## CaRuF$_{5}$ (P2$_{1}$/c, no. 14)
HSE06 hybrid DFT results
calculated smallest direct gap: 2.84 eV